At the HSE level, Li3PSe4 (No. 31) (under biaxial strain of -2.4% in the (010) plane) shows a maximum first-shell bond length around phosphorus of 2.206 Å and a lattice strain perpendicular to the (010) planes of 2.442 %.
At the r²SCAN level, Cu3PSe4 (Pmn21) (+3% uniaxial strain along [100]) shows a maximum first-shell bond length around phosphorus of 2.292 Å and an average lateral strain of -0.869 %.
At the r2SCAN+D3(BJ) level, ScPS4 (No. 2) (under biaxial strain of -2.25% in the (001) plane) shows a maximum first-shell bond length around phosphorus of 2.052 Å and a lattice strain perpendicular to the (001) planes of 1.726 %.
According to r2SCAN+D3(BJ), P4SO6 (No. 14) (external pressure of 2 GPa) has a maximum first-shell bond length around phosphorus of 1.684 Å and a dilatation ΔV/V of -11.10 %.